Calculated properties

With DFT-HSE06, we obtain for a (100) film of LaPdSb2 (about 9 Å thick) an electronic DOS in a window of about ±0.2 eV centered on the Fermi energy of 0.567 states/eV per atom.
With N12-SX, we obtain for a substitutional Se impurity at the Cu site (site 1 of 3) in Cu$_{3}$Mo$_{2}$O$_{9}$ (space group P$\bar{1}$, #2) (1-in-6 replacement) a computed energy gap between occupied and unoccupied states of 0.471 eV, a M$_{tot}$ per cell of 4.997 μ_B and a maximum local spin moment of 0.771 μ_B.
Calculations on Rh$_{4}$Ni (space group I4/mmm, #139) with DFT-r2SCAN yield an electronic DOS in a window of about ±0.4 eV centered on the Fermi energy of 1.440 states/eV per atom.
With HSEsol, we obtain for a 2D form of MnPt$_{2}$Se$_{6}$ (space group C2/m, #12) (2-layer) an ionization potential of 5.60 eV.
Calculations on Y$_{3}$ScGe$_{8}$ (space group C222, #21) with DFT-PBEsol yield a ΔE$_{f}$ of -0.54 eV/atom.
Calculations on the (1 0 1) surface plane of MoCuAl$_{4}$ (space group P4/mmm, #123) (10.1 Å thick) with vdW-DF3-opt1 (remark: doubtful: it includes the strain energy of another functional's geometry) yield a surface energy of 1.47 J/m2.
Calculations on a 2D form of Zr$_{3}$S$_{5}$Te with DFT-r2SCAN yield a conduction band minimum below the vacuum level of 5.09 eV.
Calculations on a substitutional Zn impurity at the Mo site in MoAl$_{5}$ (space group R$\bar{3}$c, #167) (1-in-8 replacement) with DFT-HSE06 yield an electronic DOS in a window of about ±0.4 eV centered on the Fermi energy of 0.257 states/eV per atom.
Calculations on a neutral Nb vacancy (next to 12 Nb and 2 Ru) in Nb4Ru (space group P-1) (35-atom cell, Ru-rich) with DFT-r2SCAN yield an energy of formation of 3.15 eV.
Calculations on Cu4ICl3 (space group P-43m) with DFT-PBEsol yield an optical birefringence (extraordinary minus ordinary) of 0.000.
Calculations on PtRh$_{3}$Al$_{4}$ (space group Im$\bar{3}$m, #229) with MACE-MPA-0 (machine-learned potential) yield an ω$_{max}$(Γ) of the simulation cell of 300.6 cm^-1.
With DFT-HSE06, we obtain for La$_{3}$Al$_{2}$ (space group P4/mbm, #127) a ΔE$_{f}$ of -0.35 eV/atom.
Calculations on the (010) surface of Sn5GeSe6 (space group C2/m) (12.5 Å film) with HSE12s yield an ionization potential of 4.82 eV.
With DFT-PBEsol, we obtain for the (0 1 0) surface plane of Zr$_{2}$CoGa (space group P2$_{1}$/m, #11) (7.5 Å thick) a work function Φ of 3.94 eV.
With DFT-r2SCAN, we obtain for the (11$\bar{2}$0) surface plane of CaPdAgZn (space group R3m, #160) (8.8 Å thick) a mean nearest-neighbor separation of 2.667 Å, a z$_{max}$ − z$_{min}$ of the slab's atomic positions of 6.739 Å and a minimum interatomic distance of 2.491 Å.
With DFT-r2SCAN, we obtain for a substitutional Ta impurity at the Ti site in TiAl$_{7}$ (space group C2/m, #12) (1-in-9 replacement) (remark: doubtful) an electronic DOS in a window of about ±0.4 eV centered on the Fermi energy of 0.457 states/eV per atom.